Crystal & Symmetry & System & Functional & Surface energy [J/m²] \\
\hline
CoPt2O6 & P-31m & (11-20) surface, 10.2 Å film & r2SCAN & 1.60 \\